crystal & theory & remark & bond dissociation enthalpy (BDE) at 298 K [kJ/mol] \\
\hline
gas-phase reaction MoCp(allyl)(CO)2 → Mo(allyl)(CO)2 + Cp & ωB97M(2)//PBE0-D3(BJ) & not checked against measurements; far from the other functionals; a ground state's spin is unsure & 517.3 \\